First-principles data

## Al_Sc substitutional defect at the Al3Sc(111)/Ru(0001) coincidence-lattice interface, one antisite atom per 0.87 nm², matched at 3:13 surface cells, rotated by 16.1°, Ru strained by 2.7% and 2.7%
RPBE results
remark: the same calculation in r2SCAN missed its lab check; an idealized interface, with no sites tried inside the Ru; the conductor would break within itself first
Rice–Wang change in ideal work of separation per antisite atom, antisite on the Ru fracture surface (negative if embrittling): 0.70 eV

## Ni substituted at Al sites of the NiAl(110)/wurtzite AlN(000-1) coincidence interface, N-terminated on the AlN side, one antisite atom per 0.93 nm², matched at 8:11 surface cells, rotated by 12.4°, AlN strained by 3.7% and -2.7%
RPBE results
remark: the same calculation in r2SCAN missed its lab check; an idealized interface, with no sites tried inside the AlN; the conductor would break within itself first
Rice–Wang ΔW_sep per antisite atom, antisite on the NiAl fracture surface (negative = embrittling): 0.23 eV

## Ti substituting for Si at the coincidence interface of C54 TiSi2(001) with N-terminated TiN(111), one antisite atom per 1.38 nm², matched at 7:19 surface cells, rotated by 4.2°, TiN strained by -3.1% and -3.6%, with a the shortest axis and c the longest
DFT (r2SCAN) results
remark: this method missed its lab check; an idealized interface, with no sites tried inside the TiN; the fracture surfaces are metastable; the host has moments that may be an artifact; the conductor would break within itself first
Rice–Wang ΔW_sep per antisite atom, antisite on the TiN fracture surface (negative = embrittling): -1.70 eV
areal change in work of separation, antisite atom on the TiN fracture surface: -0.20 J/m^2